Formula; Theory; Remark; Thermodynamic threshold energy at 0 K [eV]
reaction Ru(PF3)3(g) + e⁻ → Ru(PF3)2⁺(g) + PF3(g) + 2e⁻; PBE0-D3(BJ)//ωB97X-D3(BJ); "not checked against measurements; a ground state's spin is unsure"; 8.87
Br⁻ production by DEA to gas-phase SbO2Br with SbO2 as the neutral fragment; CCSD(T)//ωB97X-D3(BJ); not checked against measurements; -1.10